Task: estimate the PBE result for the (010) surface of Ag2CuAl2 [Immm] (3.9 Å film).
Answer: density of states within about 0.2 eV of the Fermi energy 0.537 states/eV per atom